Calculated properties

formula, symmetry, functional, Re εr at 633 nm wavelength, imaginary part of the relative permittivity at 633 nm
Zr3CN2, Immm, r²SCAN, -5.9, 2.4